DFT results

Task: estimate the PET-OMAD-S (machine-learned potential) result for a substitutional Br impurity at the Se site (Br_Se) (site 1 of 2) in Ir4LaSe8 (space group R-3m) (1-in-16 replacement).
Answer: substitution energy E_sub -0.21 eV

Task: estimate the DFT-PBEsol result for InCdAsS (space group R3m).
Answer: enthalpy of formation -0.40 eV per atom

Q: What does MACE-MPA-0+D3(BJ) (machine-learned potential) give for a substitutional Ti impurity at the Sc site (Ti_Sc) (site 1 of 3) in ordered Sc0.375Ga0.125Al0.5N (space group Cm) (1-in-6 replacement)?
A: The substitution energy E_sub is 0.36 eV.

Q: What does HSE03 give for a (311)-oriented L12 Pd3Fe surface (space group Pm-3m) (slab thickness = 6.9 Å) (remark: doubtful: the cells may be in different spin or electronic states, so their differences needn't come from the stated change)?
A: The net spin moment is 1.13 μ_B/atom.

Q: What does DFT-HSE06 give for CmPd3 (space group Pm-3m) (remark: not the ground state)?
A: The near-Fermi-level density of states (DOS, window half-width ≈ 0.2 eV) is 0.204 states/eV per atom, the spin polarization around the Fermi energy is -1.68 % and the largest local magnetic moment (spin contribution) is 6.808 Bohr magnetons.

Task: estimate the HISS result for a substitutional Zn impurity at the Al site (Zn_Al) in AlCuCaBa (space group R3m) (1-in-7 replacement).
Answer: near-Fermi-level density of states (DOS, window half-width ≈ 0.4 eV) 0.731 states/eV per atom

Q: What does DFT-r2SCAN give for a (101)-oriented Cu4Pd5V surface (space group P4/mmm) (slab thickness = 11.8 Å)?
A: The net spin moment is 0.20 μ_B/atom.

Q: What does DFT (LDA) give for a sheet of TiSn4S5Se5 (space group Cm) (1 layer)?
A: The cleaving energy is 0.22 J/m^2.

Task: estimate the vdW-DF-cx result for a substitutional Ga impurity at the Fe site (Ga_Fe) (next to 8 Fe) in AlFe3 (space group Fm-3m) (with 16.7% gallium) (remark: doubtful: the cells may differ in a second way, such as a distortion that only some of them made, so their differences needn't come from the stated change).
Answer: near-Fermi-level density of states (DOS, window half-width ≈ 0.4 eV) 1.027 states/eV per atom, spin polarization around the Fermi energy -48.04 %, cell spin magnetic moment 9.766 Bohr magnetons and largest local magnetic moment (spin contribution) 2.517 Bohr magnetons

Q: What does DFT-r2SCAN give for neutral Sn on the Cu site (Sn_Cu) in Sn2CuPd (space group P-3m1) (periodic cell with 36 atoms)?
A: The average displacement of first-nearest-neighbor atoms away from the defect site is 0.153 Å and the maximum host-atom displacement is 0.203 Å.

Task: estimate the HISS+SOC result for the (110) surface of LaRhGe (space group I41md) (7.6 Å film).
Answer: theoretical energy gap 0.00 eV

Task: estimate the DFT-r2SCAN result for a substitutional vanadium impurity at the Cr site in CrSc2C2 (space group C2/m) (1-in-6 replacement).
Answer: lattice parameter a 10.24 Å, lattice constant b 4.697 Å, unit-cell edge length c 6.245 Å, mean distance between the dopant and its 3 nearest neighbours 1.952 Å and change in cell volume per atom 0.661 %

Task: estimate the DFT-PBEsol result for Al3Cu2Ag3 (space group P3m1).
Answer: near-Fermi-level density of states (DOS, window half-width ≈ 0.4 eV) 0.309 states/eV per atom

Task: estimate the DFT-r2SCAN result for AlRu2W (space group P4/mmm).
Answer: lattice parameter a 2.990 Å, unit-cell edge length c 6.265 Å, crystallographic density Dx 12.24 g/cc, ⟨dNN⟩ 2.611 Å and closest atom–atom distance 2.591 Å

Task: estimate the r2SCAN+D3(BJ) result for a neutral vacancy on the Sn sublattice (V_Sn) in SnCuPd2 (space group P4/mmm) (periodic cell with 32 atoms).
Answer: near-Fermi-level density of states (DOS, window half-width ≈ 0.4 eV) 0.367 states/eV per atom

Task: estimate the PBEsol+DMFT result for a substitutional Ni impurity at the Mn site (Ni_Mn) in AlMn (space group P4/mmm) (with 25% nickel).
Answer: maximum dynamically screened moment of a d shell in the paramagnetic state 1.684 Bohr magnetons and maximum instantaneous local moment of a d shell 2.414 Bohr magnetons

Q: What does DFT-r2SCAN give for a substitutional Ga impurity at the Si site (Ga_Si) (site 4 of 4) in WSi4C5 (space group R3m) (1-in-16 replacement) (remark: doubtful: the cells may differ in a second way, such as a distortion that only some of them made, so their differences needn't come from the stated change)?
A: The near-Fermi-level density of states (DOS, window half-width ≈ 0.4 eV) is 0.193 states/eV per atom.

Q: What does DFT (LDA) give for neutral In on the Al site (In_Al) in AlIn5As6 (space group P-1) (relative to the pure elements, supercell of 48 atoms) (remark: doubtful: it includes the strain energy of another functional's geometry)?
A: The ΔEf is 0.14 eV.

Task: estimate the DFT-r2SCAN result for a (11-20)-oriented PdTiGe surface (space group P-6m2) (slab thickness = 8.5 Å).
Answer: γ_surf 1.75 J/m^2

Q: What does DFT-HSE06 give for a substitutional Zn impurity at the Cu site (Zn_Cu) in AlCuPt2 (space group Pmmm) (1-in-8 replacement) (remark: doubtful)?
A: The substitution energy E_sub is -0.67 eV.

Task: estimate the N12 result for CuIrBa2O6 (space group I4/m) (remark: doubtful).
Answer: near-Fermi-level density of states (DOS, window half-width ≈ 0.4 eV) 0.499 states/eV per atom and largest local magnetic moment (spin contribution) 1.261 Bohr magnetons

Task: estimate the DFT (LDA) result for a neutral vacancy on the Ba sublattice (V_Ba) in AgBaSi (space group Immm) (relative to the pure elements, supercell of 24 atoms) (remark: doubtful: it includes the strain energy of another functional's geometry).
Answer: ΔEf 3.45 eV

Task: estimate the DFT (LDA) result for a neutral vacancy on the Al sublattice (V_Al) (next to 8 Al and 4 Mo) in Al4MoTi (space group I-4m2) (periodic cell with 48 atoms).
Answer: near-Fermi-level density of states (DOS, window half-width ≈ 0.4 eV) 0.634 states/eV per atom

Q: What does HSE03 give for a (010)-oriented GaCd2AgSe4 surface (space group Cm) (slab thickness = 10.4 Å)?
A: The ionization potential (IP) is 5.91 eV.

Q: What does SG4 give for the (010) surface of TiW2AgAl5 (space group Fmm2) (20.2 Å film)?
A: The vacuum work function is 4.40 eV.

Task: estimate the DFT-HSE06 result for Ta4Mo3Ir (space group Pmmm).
Answer: enthalpy of formation -0.41 eV per atom

Task: estimate the DFT-r2SCAN result for a substitutional Ag impurity at the Cu site (Ag_Cu) in CuO (space group I4/m) (1-in-16 replacement).
Answer: near-Fermi-level density of states (DOS, window half-width ≈ 0.4 eV) 0.502 states/eV per atom

Q: What does DFT-PBEsol give for neutral Yb on the K site (Yb_K) in YbK2CsP2O8 (space group P-3m1) (relative to the pure elements, supercell of 28 atoms) (remark: doubtful: the result may have an error that comes from the set-up or the analysis)?
A: The ΔEf is -4.31 eV.

Q: What does DFT (LDA) give for TiPd2 (space group I4/mmm)?
A: The near-Fermi-level density of states (DOS, window half-width ≈ 0.4 eV) is 0.664 states/eV per atom.

Q: What does SevenNet-0 (machine-learned potential) give for AlCo8NbTi2 (space group Fmmm)?
A: The Voigt–Reuss–Hill shear modulus is 51.85 GPa, the E_Hill is 141.7 GPa, the highest phonon frequency at q = 0 for the cell used in the calculation is 326.5 cm⁻¹, the energy relative to the composition-weighted average of Ti3Co8Al and Nb3Co8Al in their Pmmm forms is 6.435 meV per atom, the Voigt-Reuss-Hill Poisson ratio ν_VRH is 0.366 and the polycrystalline longitudinal sound velocity is 5.595 km s⁻¹.

Q: What does DFT (LDA) give for a (11-20)-oriented ordered Cd0.8Zn0.2S0.2Se0.8 surface (space group R3m) (slab thickness = 4.2 Å) (remark: doubtful: it includes the strain energy of another functional's geometry)?
A: The γ_surf is 0.37 J/m^2.

Task: estimate the AM05 result for Pd3PtLa4 (space group Pmm2) (remark: doubtful: it includes the strain energy of another functional's geometry).
Answer: enthalpy of formation -0.82 eV per atom